* Ga1 Li1 N4 Si2 (I-42m, no. 121): r²SCAN ρ_calc 4.02 g/cm3, energy relative to competing phases 95 meV/atom, E_coh 5.17 eV atom⁻¹